Computed values

compound; symmetry; system; theory; calculated lowest direct bandgap [eV]
triclinic InS5ScTe; P1; -; DFT-LDA; 1.574
cubic CaNaSb; F-43m; -; HSE; 2.470
orthorhombic AgK3O2Rb2Te; Pmm2; +3% biaxial strain in the (100) plane; r2SCAN+D4; 1.703
orthorhombic Ca2Cl5Rb; Immm; at 3 GPa; r2SCAN+D3(BJ); 5.177